First-principles data

TaW3Se5Te3 (Pm), neutral Te vacancy (next to 3 W), 24-atom cell by rVV10 => D(E) averaged from about 0.4 eV below to about 0.4 eV above E_F 0.397 states/eV per atom